First-principles data

We ran LAK on r2SCAN geometries on heavily Nb-doped In2O3 (Ia-3) with 3.12% substitution on the In sublattice (9.5×10²⁰ cm⁻³) (periodically repeated neutral dopants, site with 6 O neighbors and point symmetry 2, r2SCAN lattice constants of the pristine host, no SOC) (remark: not checked against measurements; another form is close in energy, and other methods may prefer it) and found that its mean energy of the second-lowest Nb d level in the conduction band (above the valence band edge) is 4.53 eV, its bottom of the second-lowest Nb d level in the conduction band (above the valence band edge) is 4.43 eV, its top of the second-lowest Nb d level in the conduction band (above the valence band edge) is 4.64 eV, its filling of the second-lowest Nb d level in the conduction band is 0.0 % and its share on Nb of the second-lowest Nb d level in the conduction band is 52 %.